When the point defect Zn_i in hafnium zirconate (P2_1) (ordered phase of the alloy) is calculated with HSE (remark: this charge state isn't settled), the distance from the Zn atom to its nearest neighbour, O (charge +2) is 1.87 Å, the distance from the Zn atom to its nearest neighbour, O (charge 0) is 1.98 Å, the distance from the Zn atom to its nearest neighbour, O (charge -1) is 1.98 Å and the distance from the Zn atom to its nearest neighbour, O (charge -2) is 1.98 Å.
We ran DD-RSH-CAM on Zn on Zr's site in ZrSiO4 (I41/amd) and found that its distance from the Zn atom to its nearest neighbour, O (charge 0) is 2.01 Å, its displacement of the Zn atom from the lattice site (charge 0) is 0.36 Å, its distance from the Zn atom to its nearest neighbour, O (charge -2) is 2.16 Å and its displacement of the Zn atom from the lattice site (charge -2) is 0.00 Å.